Computed values

Q: What does GGA-PBE give for MgZn2Se3 in P3m1?
A: The density is 4.400 g/cm3, the mean nearest-neighbour (NN) spacing is 2.497 Å, the a-axis lattice constant is 4.111 Å, the c is 10.11 Å and the mean bond length between the Se site and its 4 nearest neighbours is 2.521 Å.

Task: estimate the GGA-PBEsol result for Fe4Pd in Fmmm.
Answer: density 9.137 g/cm3, mean nearest-neighbour (NN) spacing 2.418 Å, a-axis lattice constant 2.931 Å, length of lattice vector b 4.110 Å, c 19.90 Å and mean bond length between the Pd site and its 8 nearest neighbours 2.554 Å